Computed values

Compound & Space group & Theory & Incompressibility [GPa] \\
\hline
Cr4GdNaS8 & No. 31 & r²SCAN & 86 \\
CoGeLi & No. 129 & r²SCAN & 59 \\
BaCl2F7 & No. 1 & r²SCAN & 26 \\
CrNTi & No. 129 & r²SCAN & 189 \\
Heusler Fe2SnTi & - & r²SCAN & 132 \\
Co4Ni7Zn & No. 123 & r²SCAN & 204 \\
Mg3ZnO4 & Pm-3m & r²SCAN & 173 \\
Be4MgO5 & No. 160 & r²SCAN & 191 \\